methylated amorphous SiO2 with 2.8 Si-CH3/nm² and 1.4 OH/nm² (model of SiOCH), tricarbonyl(trimethylenemethane)ruthenium adsorbed on a full inhibitor layer of 1,3-dimethylimidazol-2-ylidene (bound by IMe + H* → C5H9N2*; 0.7 per nm²), surface cell area 1.45 nm², p = 10 Pa / transition-state theory on HSE06-D3(BJ)//r²SCAN+rVV10 (remark: not checked against measurements; one patch of a glass that a learned potential made; the slab may have a lower form; with estimated vibrations) / common logarithm of the fraction of sites occupied by the intact molecule at equilibrium at 250 °C, disregarding reactions: -8.9
InGaZnO4 in P2/m, Al on Ga's site next to interstitial O, Ga and Zn ordered in rows, charge 0, Cs symmetry, local vibrational mode: the highest of 2, mainly a stretch of O-O / PBEsol at r²SCAN's lattice (remark: its lab check passed, but had no case like this) / harmonic wavenumber: 970 cm⁻¹
•O≡Hf3 center near the interface of a-HfO2 with single-layer WS2, 1.4 Å into the amorphous HfO2 from interface 2, total charge 0, reaction: O-H + H′2 → O-H′ + HH′ / HISS + transition-state theory with a kT/h prefactor (remark: one path at one site in one model; not checked against measurements) / log10(k_forward [s⁻¹]), ZPE included, at 125 °C: -0.7 / log10(k_forward [s⁻¹]), ZPE included, at 400 °C: 5.1 / log10 of the reverse-reaction rate per second with zero-point vibrational energy correction, 125 °C: -0.7 / log10 of the reverse-reaction rate per second with zero-point vibrational energy correction, 400 °C: 5.1
Si (001) (2×1 phase, H-capped elsewhere), band of the antisymmetric Si-H stretch of SiH3 bonded to Ge (2 modes per cell) at the reacting site after the step Si2H6(g) → SiH3* + SiH3* (at the two atoms of one dimer (bare Si and bare Ge)), 2.4 nm² surface cell / r²SCAN+rVV10 (remark: the product may have lower forms) / harmonic band position averaged over modes with intensities as weights: 2217 cm⁻¹ / 0→1 transition wavenumber (Morse oscillator estimate): 2140 cm⁻¹ / harmonic wavenumber ν̃ of the deuterated analogue (D instead of H): 1602 cm⁻¹
bare Mo(110), O atom (bonded to C, and to Mo of the surface) of intact adsorbed tricarbonyl(2,3-dimethylbutadiene)ruthenium, coverage 0.89 per nm² / r²SCAN ΔSCF on r²SCAN+rVV10 geometries (remark: not checked against measurements; at best metastable, as a reacted form is lower) / O 1s CLS after adding the surface's pre-adsorption work function (ref. O bonded to C in Ru(dmbd)(CO)3 gas): -3.79 eV / initial-state part of the O 1s shift (relative to O bonded to C in gaseous Ru(dmbd)(CO)3, after adding the adsorbate-free surface's work function): -0.68 eV / final-state (screening) part of the O 1s shift (relative to O bonded to C in gaseous Ru(dmbd)(CO)3, after adding the adsorbate-free surface's work function): -3.11 eV
hydroxylated monoclinic HfO2(-111), with 2.3 terminal OH and 2.3 bridging OH per nm², O atom (in C9H21HfO3; bonded to C and Hf, and to Hf of the surface; one of 2 alike) of the adsorbed product of the step O-H* + Hf(OiPr)4 → O-Hf(OiPr)3* + iPrOH, coverage 0.76 per nm² / PBEsol ΔSCF on r²SCAN+rVV10 geometries (remark: its lab check passed, but had no case like this; the product may have lower forms) / E_B(O 1s) (adsorbate-free surface E_vac = 0, calibrated to one experimental line): 536.69 eV / O 1s binding energy shift relative to the substrate peak: 1.34 eV
interstitial C at the asymmetric 64° grain boundary (8 -9 1 12)/(3 2 -5 -18) in hcp Ru, site ranked 66 of 106 from the most stable by a learned potential, 0.8 solute atoms per nm² / RPBE (remark: not checked against measurements) / ΔE_seg (reference: solute at its most stable site in bulk Ru, negative = favourable): -0.48 eV
Al_Si at the (112)[1-10] STGB in C11b MoSi2, solute coverage 2.44 atoms/nm² / PBEsol + Landauer transport (remark: the same calculation in r2SCAN missed its lab check on pure metals' clean boundaries; may not be converged; sensitive to the cell, as the crystal has few channels) / increase in resistance-area product over the clean boundary: 10.5 fΩ m² / Sharvin-corrected specific resistance: 24.2 fΩ m² / mean electron reflection probability: 77.7 % / Landauer conductance per unit cross-sectional area: 0.03218 ×10¹⁵ S/m²
water-solvated dianion C10H14N2O8²⁻, singlet, protonated at amine N ×2; ligand, in any protonation state: ethylenediaminetetraacetate / B3LYP-D4/C-PCM with 12 explicit outer waters / mean number of H-bonds donated by the solute to the outer waters: 0.0 / avg. no. of H-bonds accepted from outer H₂O: 11.3
clean (111) surface of rhodium, surface Rh atom (bonded to H and 9 Rh, and to S of the adsorbate; 0.1 Å above the adsorbate-free surface's top heavy atom) beside reacted BuSH (split into C4H9S (on Rh) and H (on Rh)), surface coverage 1.01 nm⁻² / r²SCAN on r²SCAN+rVV10 geometries (remark: other products may be lower) / ground-state partial charge on Rh from Bader analysis: 0.06 e / Rh Bader charge (core-hole state, incl. hole charge): -0.06 e